DFT results

MgGa3 (I4/mmm); r²SCAN; absorption cross section per particle volume (C_abs/V) for a small sphere immersed in water, 400 to 700 nm: 3.4 μm²/μm³; absorption cross section per particle volume (C_abs/V) for a small sphere immersed in water, 700 to 1350 nm: 1.2 μm²/μm³
Ag2Au4Zn9 (#164); r²SCAN; absorption cross section per particle volume (C_abs/V) for a small sphere immersed in water, 400 to 700 nm: 11 μm²/μm³; absorption cross section per particle volume (C_abs/V) for a small sphere immersed in water, 700 to 1350 nm: 2.8 μm²/μm³
Mg3Ag2Zn2P4 (#164); r²SCAN; absorption cross section per particle volume (C_abs/V) for a small sphere immersed in water, 400 to 700 nm: 5.6 μm²/μm³; absorption cross section per particle volume (C_abs/V) for a small sphere immersed in water, 700 to 1350 nm: 1.4 μm²/μm³
Hf5NbIn2 (#139); r²SCAN; absorption cross section per particle volume (C_abs/V) for a small sphere immersed in water, 400 to 700 nm: 14 μm²/μm³; absorption cross section per particle volume (C_abs/V) for a small sphere immersed in water, 700 to 1350 nm: 4.9 μm²/μm³
TiTa2Rh9 (#123); r²SCAN; absorption cross section per particle volume (C_abs/V) for a small sphere immersed in water, 400 to 700 nm: 6.4 μm²/μm³; absorption cross section per particle volume (C_abs/V) for a small sphere immersed in water, 700 to 1350 nm: 3.4 μm²/μm³
Y4Ni4In (C2/m); r²SCAN; absorption cross section per particle volume (C_abs/V) for a small sphere immersed in water, 400 to 700 nm: 18 μm²/μm³; absorption cross section per particle volume (C_abs/V) for a small sphere immersed in water, 700 to 1350 nm: 5.4 μm²/μm³
Pd7ZnAs2 (#139); r²SCAN; absorption cross section per particle volume (C_abs/V) for a small sphere immersed in water, 400 to 700 nm: 18 μm²/μm³; absorption cross section per particle volume (C_abs/V) for a small sphere immersed in water, 700 to 1350 nm: 4.9 μm²/μm³
VMoIrSi (#216); r²SCAN; absorption cross section per particle volume (C_abs/V) for a small sphere immersed in water, 400 to 700 nm: 5.8 μm²/μm³; absorption cross section per particle volume (C_abs/V) for a small sphere immersed in water, 700 to 1350 nm: 1.5 μm²/μm³
LaCoGa4 (#51); r²SCAN; absorption cross section per particle volume (C_abs/V) for a small sphere immersed in water, 400 to 700 nm: 11 μm²/μm³; absorption cross section per particle volume (C_abs/V) for a small sphere immersed in water, 700 to 1350 nm: 2.6 μm²/μm³
Sc6RuPd (#139); r²SCAN; absorption cross section per particle volume (C_abs/V) for a small sphere immersed in water, 400 to 700 nm: 19 μm²/μm³; absorption cross section per particle volume (C_abs/V) for a small sphere immersed in water, 700 to 1350 nm: 7.6 μm²/μm³
RhPdAuBi (F-43m); r²SCAN; absorption cross section per particle volume (C_abs/V) for a small sphere immersed in water, 400 to 700 nm: 16 μm²/μm³; absorption cross section per particle volume (C_abs/V) for a small sphere immersed in water, 700 to 1350 nm: 5.6 μm²/μm³
Ba3Pt2Au4 (#12); r²SCAN; absorption cross section per particle volume (C_abs/V) for a small sphere immersed in water, 400 to 700 nm: 14 μm²/μm³; absorption cross section per particle volume (C_abs/V) for a small sphere immersed in water, 700 to 1350 nm: 7.2 μm²/μm³
CaAgAuSn (#216); r²SCAN; absorption cross section per particle volume (C_abs/V) for a small sphere immersed in water, 400 to 700 nm: 20 μm²/μm³; absorption cross section per particle volume (C_abs/V) for a small sphere immersed in water, 700 to 1350 nm: 4.1 μm²/μm³
DyNi2Si2 (I4/mmm); r²SCAN; absorption cross section per particle volume (C_abs/V) for a small sphere immersed in water, 400 to 700 nm: 22 μm²/μm³; absorption cross section per particle volume (C_abs/V) for a small sphere immersed in water, 700 to 1350 nm: 7.1 μm²/μm³
triiron silicide (#223); r²SCAN; absorption cross section per particle volume (C_abs/V) for a small sphere immersed in water, 400 to 700 nm: 13 μm²/μm³; absorption cross section per particle volume (C_abs/V) for a small sphere immersed in water, 700 to 1350 nm: 5.3 μm²/μm³
Mg2ZnGa8 (#123); r²SCAN; absorption cross section per particle volume (C_abs/V) for a small sphere immersed in water, 400 to 700 nm: 4.4 μm²/μm³; absorption cross section per particle volume (C_abs/V) for a small sphere immersed in water, 700 to 1350 nm: 1.3 μm²/μm³
Ca2Pd4CuSb3 (P-4m2); r²SCAN; absorption cross section per particle volume (C_abs/V) for a small sphere immersed in water, 400 to 700 nm: 27 μm²/μm³; absorption cross section per particle volume (C_abs/V) for a small sphere immersed in water, 700 to 1350 nm: 8.5 μm²/μm³
La4Ir3 (#220); r²SCAN; absorption cross section per particle volume (C_abs/V) for a small sphere immersed in water, 400 to 700 nm: 11 μm²/μm³; absorption cross section per particle volume (C_abs/V) for a small sphere immersed in water, 700 to 1350 nm: 4.4 μm²/μm³
Sc3Zr2 (C2/c); r²SCAN; absorption cross section per particle volume (C_abs/V) for a small sphere immersed in water, 400 to 700 nm: 14 μm²/μm³; absorption cross section per particle volume (C_abs/V) for a small sphere immersed in water, 700 to 1350 nm: 5.4 μm²/μm³
Ti8Ga4C3N (P-3m1); r²SCAN; absorption cross section per particle volume (C_abs/V) for a small sphere immersed in water, 400 to 700 nm: 14 μm²/μm³; absorption cross section per particle volume (C_abs/V) for a small sphere immersed in water, 700 to 1350 nm: 5.1 μm²/μm³
FeNiRhGa (#216); r²SCAN; absorption cross section per particle volume (C_abs/V) for a small sphere immersed in water, 400 to 700 nm: 12 μm²/μm³; absorption cross section per particle volume (C_abs/V) for a small sphere immersed in water, 700 to 1350 nm: 8.2 μm²/μm³
nickel monophosphide (#61); r²SCAN; absorption cross section per particle volume (C_abs/V) for a small sphere immersed in water, 400 to 700 nm: 13 μm²/μm³; absorption cross section per particle volume (C_abs/V) for a small sphere immersed in water, 700 to 1350 nm: 4.9 μm²/μm³
Sr2ZnGe2Si (P63/mmc); r²SCAN; absorption cross section per particle volume (C_abs/V) for a small sphere immersed in water, 400 to 700 nm: 11 μm²/μm³; absorption cross section per particle volume (C_abs/V) for a small sphere immersed in water, 700 to 1350 nm: 2.0 μm²/μm³
BaIrAgIn2 (P4/mmm); r²SCAN; absorption cross section per particle volume (C_abs/V) for a small sphere immersed in water, 400 to 700 nm: 11 μm²/μm³; absorption cross section per particle volume (C_abs/V) for a small sphere immersed in water, 700 to 1350 nm: 3.7 μm²/μm³
PdCu3Au3 (#148); r²SCAN; absorption cross section per particle volume (C_abs/V) for a small sphere immersed in water, 400 to 700 nm: 24 μm²/μm³; absorption cross section per particle volume (C_abs/V) for a small sphere immersed in water, 700 to 1350 nm: 4.7 μm²/μm³
SrScHfPt2 (#119); r²SCAN; absorption cross section per particle volume (C_abs/V) for a small sphere immersed in water, 400 to 700 nm: 20 μm²/μm³; absorption cross section per particle volume (C_abs/V) for a small sphere immersed in water, 700 to 1350 nm: 8.5 μm²/μm³
Rh2MnGe (#123); r²SCAN; absorption cross section per particle volume (C_abs/V) for a small sphere immersed in water, 400 to 700 nm: 12 μm²/μm³; absorption cross section per particle volume (C_abs/V) for a small sphere immersed in water, 700 to 1350 nm: 5.4 μm²/μm³
Ca3PtGa3 (#12); r²SCAN; absorption cross section per particle volume (C_abs/V) for a small sphere immersed in water, 400 to 700 nm: 28 μm²/μm³; absorption cross section per particle volume (C_abs/V) for a small sphere immersed in water, 700 to 1350 nm: 6.3 μm²/μm³
PdPt7Bi2Sb2 (I4/mmm); r²SCAN; absorption cross section per particle volume (C_abs/V) for a small sphere immersed in water, 400 to 700 nm: 16 μm²/μm³; absorption cross section per particle volume (C_abs/V) for a small sphere immersed in water, 700 to 1350 nm: 3.3 μm²/μm³
RhCu8Zn6 (R-3); r²SCAN; absorption cross section per particle volume (C_abs/V) for a small sphere immersed in water, 400 to 700 nm: 22 μm²/μm³; absorption cross section per particle volume (C_abs/V) for a small sphere immersed in water, 700 to 1350 nm: 3.8 μm²/μm³
CaLa3N4 (Pm-3m); r²SCAN; absorption cross section per particle volume (C_abs/V) for a small sphere immersed in water, 400 to 700 nm: 12 μm²/μm³; absorption cross section per particle volume (C_abs/V) for a small sphere immersed in water, 700 to 1350 nm: 18 μm²/μm³
CaPtIn6 (#123); r²SCAN; absorption cross section per particle volume (C_abs/V) for a small sphere immersed in water, 400 to 700 nm: 11 μm²/μm³; absorption cross section per particle volume (C_abs/V) for a small sphere immersed in water, 700 to 1350 nm: 5.1 μm²/μm³